Compound  Case  Functional  Remark  log10 of the relative uptake rate on Ru(0001) versus SiO₂ at 150 °C
clean ruthenium (0001) versus OH-terminated amorphous SiO₂ (4.1 OH/nm²)  initial uptake of bis(ethylcyclopentadienyl)ruthenium after the inhibitor acetic acid (100 Pa; a layer with a one-molecule gap in each cell wherever it stays), precursor partial pressure 10 Pa  transition-state theory on optB88-vdW//r2SCAN+rVV10 (no better than guessing on published processes)  r2SCAN+rVV10 missed its lab check on sticking probabilities; first steps on ideal surfaces, not a film's selectivity; one patch of a glass that a learned potential made; the slab has a lower form; this approach missed its lab check on selectivity; uptake on Ru(0001) is rough  10.0